Simulation summary

With rev-vdW-DF2//r2SCAN+rVV10, we obtain for a neutral Ge atom on Si's site in strained Si(001)-2x1:H (−1.5% in-plane, negative for compression) (2.29 nm² cell) (remark: r2SCAN+rVV10 missed its lab check) a segregation energy from the ninth to the top atomic layer, negative if favourable of 0.07 eV, a ΔE(9→2), negative when favorable of -0.02 eV, an energy of the atom in the third layer between the dimer rows relative to the ninth layer of -0.03 eV, a segregation energy to the 3rd atomic layer from the 9th, under a dimer row (negative = energetically favored) of 0.02 eV, a segregation energy from the ninth to the fourth atomic layer (between the dimer rows), negative if favourable of -0.04 eV and an energy change on moving the atom from the ninth to the fourth layer, beneath a dimer row of 0.04 eV.